Calculated properties

Co(CH$_2$CHCH$_2$)(CO)* → Co(CO)* + CH$_2$CHCH$_2$* on Al/Co-terminated CoAl(110) was studied in harmonic transition-state theory on RPBE//rev-vdW-DF2 (remark: a structure isn't fully relaxed), where its log10(k$_1$/s⁻¹), forward step, T = 200 °C equals 8.6, its log10(k$_1$/s⁻¹), forward step, T = 300 °C equals 9.6, its log10(k$_1$/s⁻¹), forward step, T = 400 °C equals 10.2 and its common logarithm of the rate constant of the back reaction in s⁻¹ per site, at 300 °C and unit coverages equals 5.9.

Within r2SCAN meta-GGA, an In atom (bonded to 5 O; 2.70 Å from the defect) at interstitial H (charge -1; as a hydroxyl; nearest metals In at 2.7 Å, In at 2.7 Å, In at 2.7 Å, In at 2.8 Å and In at 2.9 Å) in amorphous In-Ga oxide (In:Ga = 3:1) (remark: such values missed their lab check, which had only other elements; a learned potential made the glass; it may ionize in a larger cell; metals trap two of the electrons, and in HSE06 such forms are almost never as stable as charge +1) is found to have a nuclear quadrupole interaction constant C_Q(¹¹⁵In) of -334 MHz and a η$_Q$ of 0.84.